Simulation summary

Q: What does MEAM (force field) give for CoNi [P2/m]?
A: The mean atomic volume is 11.0 Å^3/atom.

Measurements on Ni3B (orthorhombic, Pnma) find a formation enthalpy of -88.9 kJ/mol (298 K).
Q: What does WC give for Ni3B [R-3c] (remark: doubtful: it includes the strain energy of another functional's geometry)?
A: The E_f is -0.10 eV per atom.

Q: What does PET-OMAD-S+D3(BJ) (machine-learned potential) give for HfGeSiN₄ [Pm, No. 6] (remark: without LO-TO splitting)?
A: The highest Γ-point phonon frequency is 992 1/cm.

Task: estimate the PBE result for a 2D sheet of WSeTe.
Answer: E_f -0.28 eV per atom

Task: estimate the SevenNet-l3i5 (machine-learned potential) result for Ti3Mn3Sn2 [P-6m2].
Answer: c11 117.4 GPa, c12 68.06 GPa, c13 73.98 GPa, c33 168.0 GPa and c44 -24.48 GPa

Task: estimate the PET-OMat-S (machine-learned potential) result for indium oxyfluoride (InOF) [Fddd, No. 70] ((010)-plane biaxial strain: +1.5%, cell clamped out of plane).
Answer: energy difference ΔE with respect to the unstrained lattice 5.079 meV per atom and mean biaxial stress (tension positive) 3.979 GPa

Q: What does SevenNet-0 (machine-learned potential) give for SrCa₆Si [P4/mmm, No. 123]?
A: The mean atomic volume is 36.5 Å^3/atom.

Q: What does PBEsol give for HfNbIr2O8 [C2/m] (+1% uniaxial strain along [001])?
A: The DOS near EF (about ±0.4 eV) is 0.310 states/eV per atom, the energy difference ΔE with respect to the unstrained lattice is 0.160 meV per atom and the longitudinal stress in uniaxial tension (+) or compression (−) is 0.540 GPa.